Simulation summary

1. GdLuI6 (R3): r²SCAN+rVV10 bulk modulus 12 GPa
2. Hg2CdTe2S (Cmc21), interstitial Zn: r²SCAN+rVV10 M_tot(host cell + one Zn atom) − M_tot(host cell) 0.00 μ_B
3. ZnV2O6 (Pbcn): r²SCAN+U shear modulus μ 62 GPa, Young's modulus 166 GPa
4. Ca2TiPt7P3 (I-4m2): r²SCAN crystal density 12.04 g/cm3, formation energy with respect to competing phases -24 meV atom⁻¹, atomisation energy per atom 5.57 eV/atom, electronic DOS g(E_F) 0.41 per eV per atom